formula & case & functional & remark & result \\
\hline
Ir(100) + 20.4 H/nm² (adsorbed on the bare surface) & 1.18 nm² cell & rev-vdW-DF2//r2SCAN+rVV10 & r2SCAN+rVV10 missed its lab check on level shifts & WF 5.23 eV; shift in work function (ΔΦ) caused by the surface modification -0.58 eV \\
pristine Mo(110) compared to a-SiO2 with a surface OH density of 4.1 per nm² & initial uptake of MoOCl4 after the inhibitor ethanol (100 Pa; a layer with a one-molecule gap in each cell wherever it stays), precursor at 10 Pa & transition-state theory on r2SCAN+rVV10 (no better than guessing on published processes) & this method missed its lab check on sticking probabilities; first steps on ideal surfaces, not a film's selectivity; one patch of a glass that a learned potential made; the slab has a lower form; this approach missed its lab check on selectivity; uptake on Mo(110) is rough & log10 of the ratio of the uptake rate on Mo(110) to that on SiO2 at 250 °C 1.2 \\
α-Al2O3 (0001) (hydroxylated, bridging OH: 15.3 nm⁻²) & surface O atom (bonded to H and 2 Al, and to Mg of the adsorbate; 0.1 Å above the adsorbate-free surface's top heavy atom; one of 2 alike) beside the adsorbed product of the step O-H* + MgCp2 → O-Mg(C5H5)* + CpH, coverage 0.73 per nm² & HSE06 ΔSCF on r2SCAN+rVV10 geometries & its lab check passed, but had no case like this; the product may have lower forms & O 1s binding energy (referenced to the vacuum level of the adsorbate-free surface, calibrated to one measured line) 536.28 eV; oxygen 1s core-electron binding energy shift (ΔCEBE) from the same level in the substrate 2.13 eV \\
7 at.% F-doped silica glass (SiOF) modeled as Si36F8O68 & reaction Si-F + HF → Si-F + HF of one molecule with one Si-F bond, lowest found in a search over such bonds & rev-vdW-DF2 on r2SCAN+rVV10 geometries & the same calculation in r2SCAN+rVV10 missed its lab check on reaction energies; the glass is a bond-switching model; an exchange, so it measures only a rearrangement of the glass & net reaction energy (zero at infinitely separated molecule and glass, byproduct evolved as free gas, exothermic negative) 0.00 eV \\
O⁻ + AsOF⁺ ion-pair channel of gas-phase AsO2F under electron impact & - & CCSD(T)//ωB97X-D3(BJ) & not checked against measurements & 0 K thermochemical threshold energy 12.80 eV \\
surface step SiH2OC(CF3)(CHC(CF3)(O))* → SiHOC(CF3)(CHC(CF3)(O))* + H* on the Ru(0001) surface & - & rev-vdW-DF2 & - & Si–H distance in the transition state, breaking bond 2.30 Å; magnitude of the imaginary vibrational wavenumber at the saddle point, slab kept rigid 390 cm-1; net atomic Bader charges summed over the adsorbate in the transition state -0.74 e \\
O at an interstitial site in amorphous In-Zn oxide (In:Zn = 1:5 at. ratio) & at a site where it rests at charge 0 as a peroxide ion, with O bonded to In at 2.16 Å, In at 2.21 Å, and O bonded to Zn at 1.97 Å, Zn at 2.00 Å & HSE06 (relaxed in HSE06) & a learned potential made the glass; not checked against measurements, and a related check on crystals missed; one site in one model & charge-state transition level (0/2-) referenced to the VBM 1.22 eV \\
hydrogenated amorphous silicon carbide (SiC:H) with 42% H (modelled as Si40C44H60) & reaction Si-CH3 + NH3 → Si-NH2 + CH4 of one molecule with one Si-CH3 bond, at one 1.89 Å bond picked as typical, with the attacked Si bonded to 4 C, and the leaving C to 3 H and 1 Si at angles of 104°, 109° and 122° to the bond & r2SCAN+rVV10 & barely checked against measurements; the glass is a bond-switching model; probably about 0.2 eV too low, to judge by coupled cluster on molecules & barrier height ΔE‡ relative to the infinitely separated molecule and glass 2.38 eV; activation energy relative to the molecule's lowest-energy state next to the bond 2.75 eV \\